{"formula": "BaCoNiP2", "sg": "I-4m2", "xc": "PBEsol+SOC", "magnetic moment per atom [μB per atom]": 0.10}